{"formula": "Si-doped tetragonal ZrO2 (P42/nmc) with 6.25% of the cation sites substituted", "case": "polar-phase (111) in-plane lattice, ε∥ = +3%, this phase in its lowest-energy epitaxial orientation, single quasirandom Zr30Si2O64 supercell", "xc": "r²SCAN+rVV10", "remark": "the tetragonal cell is distorted, and is tetragonal only on average", "mean Bader charge on Si atoms [e]": 3.31, "mean Bader charge on Zr atoms [e]": 2.69, "mean Bader charge on O atoms [e]": -1.37}
{"formula": "Si-doped tetragonal HfO2 (P42/nmc) with 6.25% of the cation sites substituted", "case": "polar-phase (111) in-plane lattice, ε∥ = +3%, this phase in its lowest-energy epitaxial orientation, single quasirandom Hf30Si2O64 supercell", "xc": "r²SCAN+rVV10", "remark": "the tetragonal cell is distorted, and is tetragonal only on average", "mean Bader charge on Si atoms [e]": 3.31, "mean Bader charge on Hf atoms [e]": 2.74, "mean Bader charge on O atoms [e]": -1.39}
{"formula": "Pca21-phase ZrO2 with silicon on 6.25% of its cation sites and charge-uncompensated vacancies on 1.56% of its O sites", "case": "stress-free, Zr30Si2O63 SQS supercell, one configuration", "xc": "r²SCAN+rVV10", "mean Bader charge on Si atoms [e]": 3.31, "mean Bader charge on Zr atoms [e]": 2.65, "mean Bader charge on O atoms [e]": -1.37}
{"formula": "Si:Hf0.5Zr0.5O2 in the antipolar Pbca phase, 6.25 cation% Si", "case": "polar-phase (001) in-plane lattice, ε∥ = +3%, this phase in its lowest-energy epitaxial orientation, single quasirandom Hf15Zr15Si2O64 supercell", "xc": "r²SCAN+rVV10", "mean Bader charge on Si atoms [e]": 3.27, "mean Bader charge on Hf atoms [e]": 2.73, "mean Bader charge on Zr atoms [e]": 2.69, "mean Bader charge on O atoms [e]": -1.37}